DFT results

Formula, Symmetry, System, Method, Result
rock-salt NaF, Fm-3m, +2% uniaxial strain along [110], MACE-MPA-0 (machine-learned potential), lowest zone-centre optic mode frequency (negative when imaginary) 188.7 1/cm
VFe2Al, Fm-3m, "-4.5% uniaxial strain along [001], other dimensions held", DFT-LDA, lowest zone-centre optic mode frequency (negative when imaginary) 266.5 1/cm
Na2PtO2, Immm, (001)-plane biaxial strain: -2.4%, DFT-LDA, lowest zone-centre optic mode frequency (negative when imaginary) 139.3 1/cm
HgZnSTe, P3m1, -, PET-OMAD-S+D3(BJ) (machine-learned potential), lowest zone-centre optic mode frequency (negative when imaginary) 14.69 1/cm
CuRh2N2Cl2, R3m, -, PET-OMAD-S (machine-learned potential), lowest zone-centre optic mode frequency (negative when imaginary) 82.66 1/cm
B8 MgTe, -, (10-10)-plane biaxial strain: +2%, DFT (PBEsol), lowest zone-centre optic mode frequency (negative when imaginary) 87.86 1/cm; average electronic part of the relative permittivity 9.078; zero-frequency electronic refractive index (directional average) 3.013
MgZnHf2O6, R3, -, r2SCAN meta-GGA, lowest zone-centre optic mode frequency (negative when imaginary) 116.2 1/cm
La6ZnPbC2, P4/mmm, -, SevenNet-l3i5 (machine-learned potential), lowest zone-centre optic mode frequency (negative when imaginary) -112.2 1/cm
AlSc2In2N5, R3m, -, PET-OMAD-S+D3(BJ) (machine-learned potential), lowest zone-centre optic mode frequency (negative when imaginary) 87.89 1/cm
MgZnSn2O6, R3, -, rigid-ion Morse (force field), lowest zone-centre optic mode frequency (negative when imaginary) 142.7 1/cm
Ge5Si3, P3m1, uniaxially strained by -2.4% along [0001], GFN1-xTB (tight binding), lowest zone-centre optic mode frequency (negative when imaginary) 43.23 1/cm
CuAl5, P-3m1, uniaxially strained by -4.5% along [0001], EAM (force field), lowest zone-centre optic mode frequency (negative when imaginary) 26.99 1/cm